r2SCANh, of the electrons alone, at long wavelengths gives LuTa7O19 (P-6c2) a refractive index anisotropy (Δn) of 0.055 and a refraction index of 2.181.